DFT results

At the PBEsol level, Al3PAs2 [Imm2] shows a first-shell P bond distance (max.) of 2.390 Å.